DFT results

We ran PBE on triclinic W<sub>9</sub>Ga<sub>2</sub>Si<sub>16</sub> (space group P1, #1) (middle impurity pair) and found that its shortest distance between the two Ga atoms is 3.125 Å.